Calculated properties

LAK on r²SCAN geometries run on InGaZnO4 with an amorphous structure, O atom (bonded to 1 In, 1 Ga and 1 Zn; 3.76 Å from the defect) at interstitial H (charge -1; as H on metal; nearest metals In at 1.9 Å, In at 2.0 Å, Zn at 3.3 Å, Zn at 3.3 Å and Ga at 3.3 Å) (remark: such values missed their lab check; a learned potential made the glass; usually not the lowest form at this charge) finished: oxygen-17 quadrupolar coupling C_Q = 5.75 MHz
r²SCAN with semicore states run on In-Ga-Zn oxide (amorphous, 2:1:1 metal atomic ratio), O atom (bonded to 3 In and 1 Zn at 2.04 to 2.23 Å), defect-free, quenched sample 6 (remark: such values missed their lab check; a learned potential made the glass) finished: oxygen-17 quadrupolar coupling C_Q = -1.79 MHz
a mean-field microkinetic model on rev-vdW-DF2 (worse than guessing on published processes) run on thermal ALD of Al3Ta on Al-terminated Al3Ta(110) from Ta(CH3O)5, then Al(CH3)3, then H2, doses: 10 Pa for 2 s then 100 Pa for 10 s then 100 Pa for 10 s, with 5 s purges (remark: this model missed its lab check; the model has no sink for the precursor's carbon, so any that stays limits growth; saturation is unsure, as dense layers rebuild the surface; no growth of Al3Ta, with solid TaC favoured; that may be false, as this functional puts deposition too far uphill; not yet steady) finished: net Al atom uptake per ALD cycle at 100 °C = -0.074 atoms/nm², net Ta atom uptake per ALD cycle at 100 °C = 0.045 atoms/nm²
ωB97X-D3(BJ) run on transition state for gas-phase addition of CH3OH to RuOF4 to form Ru(CH3O)(OH)F4, singlet path (remark: spin-contaminated) finished: modulus of the imaginary frequency ω‡ = 1593 cm⁻¹, Σq_Hirshfeld (atoms of reactant 1) = -0.12 e, magnitude of the net spin population on the first reactant's atoms = 0.13
rev-vdW-DF2 run on unmodified molybdenum (110), ordered monolayer of the thiol C11H24S (R-SH → RS* + ½ H2, R = undecyl), 4.09 molecules per nm², 2 per cell finished: number of gauche torsions along the tails, Ng = 0 per cell, average number of molecule–surface bonds = 3.5 per molecule, average S–Mo bond length (molecule–surface) = 2.52 Å
binary-encounter-Bethe (BEB) theory on Hartree-Fock orbitals with an ωB97M-V threshold run on gaseous Te(OH)(OMe), name: hydroxo(methoxo)tellurium (remark: not checked against measurements) finished: total cross section for ionization by electron impact at 70 eV = 10.5 Å², total cross section for ionization by electron impact at 100 eV = 10.2 Å², total cross section for ionization by electron impact at 200 eV = 8.20 Å², total cross section for ionization by electron impact at 500 eV = 4.86 Å², total cross section for ionization by electron impact at 1000 eV = 2.96 Å²
ωB97M-V/C-PCM//B3LYP-D4 run on H3PO4-assisted hydrolysis of the Si–O bond in Si(OH)3-OHf(OH)3 (hafnium silicate cluster model) in aqueous solution, 3 further explicit waters, etchant at 1 mol/L, associative path (remark: this method missed its lab check; the change with temperature is unreliable; the metal has fewer neighbors than in many solids, so may react far more easily than its film; the metal may hold too few waters; forms with a further bridge, which can be much lower, were left out) finished: lg(k/s⁻¹) per bond from Eyring theory at 80 °C and c(etchant) = 1 mol/L = -1.0, lg(k/s⁻¹) per bond from Eyring theory at 160 °C and c(etchant) = 1 mol/L = 1.3
r²SCAN+rVV10//rev-vdW-DF2 run on surface dissociation step C2H5* + * → C2H4* + H* on Si/Ti-terminated Ti5Si3(0001) (remark: the same calculation in rev-vdW-DF2 missed its lab check; run without spin, with rev-vdW-DF2's change with spin added; the program warned about an electronic state; the barrier may be too low, as DFT didn't follow the whole path) finished: activation energy (Ea) relative to the adsorbed reactant state = 0.94 eV
r²SCAN-D4//ωB97X-D3(BJ) run on product complex of the gas-phase protolysis Al(N(CH3)2)3 + CH3OH → Al(N(CH3)2)2(CH3O) + HN(CH3)2, singlet (remark: not checked against measurements) finished: enthalpy relative to the separated reactants at 298 K = -170.6 kJ mol⁻¹
r2SCAN run on In-Ga-Zn oxide (amorphous, 5:1:6 metal atomic ratio), O atom (bonded to 1 In and 3 Zn; 3.93 Å from the defect) at an O vacancy (charge 0; the missing O was bonded to 2 In and 2 Zn; nearest metals In at 1.4 Å, Zn at 2.2 Å, Zn at 2.6 Å, Zn at 2.6 Å and In at 2.7 Å) (remark: such values missed their lab check; a learned potential made the glass) finished: oxygen-17 quadrupolar coupling C_Q = 2.48 MHz, EFG tensor asymmetry = 0.57
DD-PBE0 run on interstitial F in amorphous In-Zn-O with an In/Zn atomic ratio of 1/2, at a site where it rests at charge -1 as a fluoride ion, with F bonded to In at 2.21 Å, In at 2.26 Å, Zn at 2.28 Å, Fermi level at the conduction band minimum, against ½F2 (remark: a learned potential made the glass; not checked against measurements; one site in one model) finished: E^f (q = -1) = -3.09 eV
RPBE run on CsCl-type PdLu (remark: not checked against measurements) finished: squared free-carrier (Drude) plasma energy = 45.4 eV²
r²SCAN-D4//ωB97X-D3(BJ) run on gas-phase formation of Al(HCOO)F2 and HF from AlF3 and HCOOH by protonolysis (remark: the same calculation in ωB97M-V missed its lab check on activation energies; the saddle lies below the separated products) finished: activation enthalpy at 298 K relative to the separated reactants on the singlet surface = -53.5 kJ mol⁻¹
CCSD(T) with measured sublimation enthalpies and rev-vdW-DF2's formation energy of the solid run on the reaction Rh(C2H4)2Cp(g) + Al(CH3)3(g) + 20/17 H2(g) → RhAl(s) + 19/17 CpH(g) + 2 C2H4(g) + 41/17 CH4(g) finished: heat of reaction at 298 K (ΔH) = -3.06 eV
one-shot HSE06 on r²SCAN+rVV10 orbitals and geometries run on isolated slab with 5 metal-atom layers built from bulk P42/nmc ZrO2 in the (101) orientation, indexed on a 3.6 × 3.6 × 5.2 Å cell, 2×1 cell, bare (remark: not checked against measurements; the k-mesh can miss a band edge) finished: VBM depth below the mean vacuum level of the two faces = 7.89 eV, Eea averaged over the two sides = 2.43 eV, computed band gap (counting any surface states) = 5.46 eV
ωB97M-V/SMD//B3LYP-D4 with no outer waters run on [NbO(C2H4NO2)(OH)3]− in water, distorted octahedral, singlet, ligand bound by 1 amine N and 1 carboxyl O; ligand, in any protonation state: glycinate finished: HOMO energy level (E_HOMO) = -10.014 eV, E_LUMO (possibly a diffuse state) = 0.841 eV, gas-to-solution transfer energy (continuum solvent model) = -320.2 kJ mol⁻¹, molecular dipole moment referenced to the center of mass = 8.81 D